{"compound": "CaMgSeS", "space_group": "Amm2", "system": "-1.2% uniaxial strain along [010]", "method": "vdW-DF-cx", "calculated bandgap energy [eV]": 2.7}